Computed values

- Pca2_1 ZrO₂ (011) slab in vacuum (5 cation layers), polar axis c, bare: r²SCAN+rVV10 (remark: not checked against measurements; it may have no barrier to the lower form; only metastable) mean bond length in cation layer 1 (counted from the polarization's positive face) 2.085 Å, mean bond length in cation layer 2 (counted from the polarization's positive face) 2.155 Å, mean bond length in cation layer 3 (counted from the polarization's positive face) 2.126 Å, mean bond length in cation layer 4 (counted from the polarization's positive face) 2.141 Å, mean bond length in cation layer 5 (counted from the polarization's positive face) 2.096 Å
- Pca2_1 HfO₂ (111) slab in vacuum (5 cation layers), polar axis c, with 1 HCl taken up on each face per 45 Å² cell: r²SCAN+rVV10 (remark: not checked against measurements) mean bond length in cation layer 1 (counted from the polarization's positive face) 2.134 Å, mean bond length in cation layer 2 (counted from the polarization's positive face) 2.123 Å, mean bond length in cation layer 3 (counted from the polarization's positive face) 2.121 Å, mean bond length in cation layer 4 (counted from the polarization's positive face) 2.120 Å, mean bond length in cation layer 5 (counted from the polarization's positive face) 2.130 Å
- a free-standing (-101) film of 8 cation layers cut from monoclinic (P21/c) Hf0.5Zr0.5O2, Hf and Zr in alternate planes, with 3 H2O taken up on each face per 35 Å² cell: r²SCAN+rVV10 (remark: not checked against measurements) mean bond length in cation layer 1 (counted from the surface, mean of both faces) 2.132 Å, mean bond length in cation layer 2 (counted from the surface, mean of both faces) 2.126 Å, mean bond length in cation layer 3 (counted from the surface, mean of both faces) 2.130 Å, mean bond length in cation layer 4 (counted from the surface, mean of both faces) 2.131 Å
- free-standing wurtzite (P6_3mc) GaN(0001) slab with 6 cation layers, 2×2 cell, with 3 × (Cl⁻ added on the positive face and H⁺ added on the negative face) per 35 Å² cell: r²SCAN+rVV10 (remark: not checked against measurements) mean bond length in cation layer 1 (counted from the polarization's positive face) 2.041 Å, mean bond length in cation layer 2 (counted from the polarization's positive face) 1.950 Å, mean bond length in cation layer 3 (counted from the polarization's positive face) 1.948 Å, mean bond length in cation layer 4 (counted from the polarization's positive face) 1.948 Å, mean bond length in cation layer 5 (counted from the polarization's positive face) 1.949 Å, mean bond length in cation layer 6 (counted from the polarization's positive face) 1.937 Å
- substrate-free cubic CeO₂ film (Fm-3m fluorite phase, (111) orientation, 5 cation layers), with 1 NH3 taken up on each face per 51 Å² cell: r²SCAN+rVV10 (remark: not checked against measurements) mean bond length in cation layer 1 (counted from the surface, mean of both faces) 2.352 Å, mean bond length in cation layer 2 (counted from the surface, mean of both faces) 2.349 Å, mean bond length in cation layer 3 (counted from the surface, mean of both faces) 2.351 Å